{"formula": "PbFCl-type BaFI", "case": "[100] axis strained by +1.6%, remaining dimensions unchanged", "xc": "DFT (PBEsol)", "remark": "without LO-TO splitting", "top zone-centre optical mode [cm^-1]": 240}
{"formula": "Ni3Si2", "sg": "P-6m2", "xc": "DFT (PBEsol)", "average volume per atom [Å³/atom]": 11.7}